Q: What does r²SCAN+D3(BJ) give for Ga4Se3Te in P2/m?
A: The mean atomic volume is 26.0 Å3/atom.

Task: estimate the PET-OMat-S (machine-learned potential) result for Hg2STe in P3m1.
Answer: mean atomic volume 31.9 Å3/atom